DFT results

DFT (r2SCAN) run on ScZnGa5 (space group P4/mmm) finished: optical dielectric constant (real part, 633 nm) = -20, optical dielectric constant (imaginary part, 633 nm) = 28
DFT (r2SCAN) run on PtCu4Au4 (space group I4/mmm) finished: optical dielectric constant (real part, 633 nm) = -11, optical dielectric constant (imaginary part, 633 nm) = 14
DFT (r2SCAN) run on ordered Mg2.5Zn0.5In (space group P63/mmc) finished: optical dielectric constant (real part, 633 nm) = -22, optical dielectric constant (imaginary part, 633 nm) = 54
DFT (r2SCAN) run on HoAlGe (space group Cmcm) finished: optical dielectric constant (real part, 633 nm) = 3.7, optical dielectric constant (imaginary part, 633 nm) = 24